DFT results

According to HSE, Sr2NiO3Cl [P4/nmm] has a total magnetic moment per atom of 0.14 μB/atom.
According to PBEsol+DMFT, Rh2SrZn2(1 0 0) surface [I4/mmm] (8.5 Å film) has a largest paramagnetic-state d-shell local moment at long times of 0.077 Bohr magnetons, a largest equal-time local magnetic moment of any d shell of 1.033 Bohr magnetons and a QP mass enhancement of 1.123.
At the optB88-vdW level, a (110) film of FeGaV (about 10 Å thick, with In for the outermost Ga) shows a total magnetic moment per atom of 0.04 μB/atom.
At the r²SCAN level, the (001) surface of SrSnF6 [Fm-3m] (17.5 Å film) shows an electron affinity (EA) of 3.46 eV.
At the OFR2 level, AsLaPt [P63/mmc] shows a density of electronic states g(E) within roughly 0.4 eV on either side of the Fermi level of 0.336 states/eV per atom.
At the TPSS level, a neutral N vacancy (next to 3 Ge and 1 Si) in ZrGe4SiN8 [R3m] (28-atom cell) (remark: doubtful) shows a cell spin magnetic moment of 0.495 Bohr magnetons and a largest atomic spin magnetic moment of 0.059 Bohr magnetons.
At the r²SCAN level, a neutral Si vacancy (V_{Si}) in GeSiSrZn2 [I4mm] (25-atom cell) shows an avg. 1NN radial relaxation around the defect (+ outward, − inward) of -0.128 Å and a largest host-atom relaxation distance of 0.146 Å.
According to HSE, a neutral Zn vacancy (V_{Zn}) in Ni4UZn [F-43m] (24-atom cell) has a density of electronic states g(E) within roughly 0.4 eV on either side of the Fermi level of 0.746 states/eV per atom.
At the LDA level, Co3Cu2Mo2Rh [C222] shows a density of electronic states g(E) within roughly 0.4 eV on either side of the Fermi level of 0.786 states/eV per atom.
According to HISS, a (100) film of LaMg2Zn2 (about 9 Å thick (on the ordered crystal's own axes)) has a work function φ of 3.31 eV.
According to HSE06+D3(BJ), neutral O at an interstitial site (O_{i}) in S8TaVW2 [P3m1] (36-atom cell, from the pure elements) (remark: doubtful: it includes the strain energy of another functional's geometry) has a ΔEf of 0.65 eV.
At the r2SCAN+D3(BJ) level, Bi2CaS4 [R-3m] shows a harmonic mean of the directional hole effective masses of 0.902 m_e.
According to GGA-PBEsol, a B atom occupying a Si lattice site (B_{Si}) (site 3 of 5) in Ge4Si5Sn3 [Pm] (1 in 10) has a substitution energy E_sub of 1.00 eV.
At the HSE level, substitutional Ru (Ru_{Cr}) (12-fold site) in Cr [Pm-3n] (1 in 32) shows a density of electronic states g(E) within roughly 0.4 eV on either side of the Fermi level of 0.438 states/eV per atom.
According to GGA-PBEsol, MoPt(1 0 1) surface [P4/mmm] (4.5 Å film) has a work function φ of 5.13 eV.
According to r²SCAN, a Ga atom occupying a Sn lattice site (Ga_{Sn}) (site 2 of 2) in Pd12Sn3Ta [P4/mmm] (1 in 6) has a density of electronic states g(E) within roughly 0.4 eV on either side of the Fermi level of 0.223 states/eV per atom.
According to rev-vdW-DF2, Pt2TeSCl4 [P1] has a B0 of 24 GPa.
At the HSE level, a neutral Si vacancy (V_{Si}) (site 7 of 11) in ordered Ge0.3125Si0.6875 [P3m1] (64-atom cell) (remark: doubtful: the cell, or its vacuum, may be too small for this result) shows a computed largest eigenvalue gap in the neighborhood of the Fermi level of 0.728 eV and a computed energy gap between occupied and unoccupied states of 0.728 eV.
According to GGA-PBEsol, a N atom occupying an O lattice site (N_{O}) in O6RuSrTe [P312] (1 in 18) has a cell spin magnetic moment of 5 Bohr magnetons and a largest atomic spin magnetic moment of 1.275 Bohr magnetons.
At the SevenNet-l3i5 (machine-learned potential) level, F substituting for O in La5Si3O [P63/mcm] (1 in 4) shows a substitution energy E_sub of 0.08 eV.
According to r2SCAN+D3(BJ)-ATM, a sheet of In2Te3 [C2/m] (2 layers) has an energy of cleavage of 0.22 J/m².
At the N12 level, a sheet of Hf2Te8TiZr [C2/m] (1 layer) (remark: doubtful: it includes the strain energy of another functional's geometry) shows a formation energy of -0.76 eV per atom.
At the GGA-PBEsol level, ordered PbS0.5Se0.5 [I41/amd] shows a formation energy of -0.55 eV per atom.
According to PET-OMAD-S (machine-learned potential), HfN2NbZr [R3m] has a formation energy of -1.49 eV per atom.